Computed values

We ran r2SCAN on Ba2Cu4Se6U [P21/c] and found that its other spins edge below the valence band top is 0.34 eV and its other spins edge above the conduction band bottom is 0.56 eV.